First-principles data

At the r2SCAN on r2SCAN+rVV10 geometries level, reacted SiCl4 (split into Cl2Si (on N) and 2 × Cl (on Si)) on bare β-Si3N4(10-10) (coverage 0.76 per nm²) (remark: other products may be lower) shows a shift of the vacuum level by the adsorbate (relative to the adsorbate-free surface) of 0.00 eV. At the r2SCAN on r2SCAN+rVV10 geometries level, reacted dicobalt hexacarbonyl tert-butylacetylene (rearranged) on bare monoclinic ZrO2(-111) (coverage 0.75 per nm²) (remark: other products may be lower) shows a shift of the vacuum level by the adsorbate (relative to the adsorbate-free surface) of -0.71 eV. At the r2SCAN on r2SCAN+rVV10 geometries level, intact adsorbed InMe3 on AlN(0001), with three F for every four top Al atoms (coverage 1.00 per nm²) (remark: the slab has an unscreened polarization field; partly dissociated, with a bond stretched by over 18%; at best metastable, as a reacted form is lower; a bond of the surface opens) shows a shift of the vacuum level by the adsorbate (relative to the adsorbate-free surface) of -1.01 eV. According to r2SCAN on r2SCAN+rVV10 geometries, intact adsorbed Al(tBu)3 on OH-terminated α-cristobalite SiO₂(101) bearing 4.9 single Si–OH groups per square nanometer (at a coverage of 0.61/nm²) has a shift of the vacuum level by the adsorbate (relative to the adsorbate-free surface) of 0.19 eV. According to r2SCAN on r2SCAN+rVV10 geometries, intact adsorbed HfCl4 on hydroxylated (0001) surface of wurtzite ZnO with 5.6 bridging OH groups per nm² (at a coverage of 0.92/nm²) (remark: the slab has an unscreened polarization field; a bond of the surface opens) has a shift of the vacuum level by the adsorbate (relative to the adsorbate-free surface) of 1.96 eV. At the r2SCAN on r2SCAN+rVV10 geometries level, intact adsorbed In(acac)3 on hydroxylated α-Al2O3(0001), with 15.3 bridging OH per nm² (coverage 0.73 per nm²) shows a shift of the vacuum level by the adsorbate (relative to the adsorbate-free surface) of -0.17 eV. At the r2SCAN on r2SCAN+rVV10 geometries level, the adsorbed product of the step O-H* + SiH2(NEt2)2 → O-SiH2(NEt2)* + HNEt2 on bixbyite (Ia-3) In₂O₃ with a hydroxylated (111) face carrying bridging OH at an areal density of 3.4 nm⁻² (at a coverage of 0.56/nm²) (remark: the product may have lower forms) shows a shift of the vacuum level by the adsorbate (relative to the adsorbate-free surface) of 0.06 eV. At the r2SCAN on r2SCAN+rVV10 geometries level, reacted F2 (split into 2 × F (on Hf)) on a-HfO₂ with F coverage of 6.7 nm⁻² (at a coverage of 0.84/nm²) (remark: one small patch, and a learned potential made the glass; the surface is metastable, as it has a lower form; other products may be lower) shows a shift of the vacuum level by the adsorbate (relative to the adsorbate-free surface) of 0.76 eV. According to r2SCAN on r2SCAN+rVV10 geometries, reacted GaEt3 (split into C4H10ClGa (with Cl from the slab, on Cl) and C2H5 (on Ge)) on Si0.5Ge0.5(100)-(2×1), with one Cl on each dimer atom (coverage 0.82 per nm²) (remark: one random arrangement of the alloy; other products may be lower) has a shift of the vacuum level by the adsorbate (relative to the adsorbate-free surface) of -0.78 eV. At the r2SCAN on r2SCAN+rVV10 geometries level, the adsorbed product of the step AlMe3 → AlMe2* + Me* on clean InAs(110) (at a coverage of 0.64/nm²) (remark: the product may have lower forms) shows a shift of the vacuum level by the adsorbate (relative to the adsorbate-free surface) of -0.10 eV. At the r2SCAN on r2SCAN+rVV10 geometries level, intact adsorbed benzotriazole on bare anatase TiO2(101) (coverage 0.86 per nm²) shows a shift of the vacuum level by the adsorbate (relative to the adsorbate-free surface) of -0.85 eV. At the r2SCAN on r2SCAN+rVV10 geometries level, intact adsorbed Cl2 on clean GaAs(110) (at a coverage of 0.74/nm²) (remark: at best metastable, as a reacted form is lower) shows a shift of the vacuum level by the adsorbate (relative to the adsorbate-free surface) of 0.50 eV. At the r2SCAN on r2SCAN+rVV10 geometries level, intact adsorbed HfCl4 on Si(111), with one OH on each top Si atom (coverage 0.87 per nm²) (remark: an idealized termination) shows a shift of the vacuum level by the adsorbate (relative to the adsorbate-free surface) of 1.35 eV.